Calculated properties

## ZrS$_2$(0001)/La$_2$SiO$_5$(10$\bar{1}$) heterojunction
r2SCAN+rVV10 with HSE06 band edges results
valence offset (film less substrate): 0.153 eV
conduction offset (film less substrate): -4.42 eV

## InNbO$_4$(110)/Cs$_2$S$_3$(010) heterojunction
r2SCAN+rVV10 with HSE06 band edges results
valence offset (film less substrate): -3.36 eV
conduction offset (film less substrate): -0.903 eV

## RuAl$_2$(001)/TlBiS$_2$(0001) heterojunction
r2SCAN+rVV10 with HSE06 band edges results
valence offset (film less substrate): 0.963 eV
conduction offset (film less substrate): 1.16 eV

## K$_2$PtS$_2$(001)/SnO$_2$(100) heterojunction
r2SCAN+rVV10 with HSE06 band edges results
valence offset (film less substrate): 3.03 eV
conduction offset (film less substrate): 2.58 eV